crystal, space group, theory, WGP ER (λ = 365 nm) [dB], wire-grid polarizer transmittance at 365 nm [%]
CaIr2Si2, I4/mmm, "Meep, on r2SCAN", 22.8, 67
NiSc2RuTe2, I-42d, "Meep, on r2SCAN with the gap of HSE06", 42.8, 61
CaBi6S4, P-3m1, "Meep, on r2SCAN", 46.0, 61
CaLa4N4, I4/m, "Meep, on r2SCAN", 13.8, 70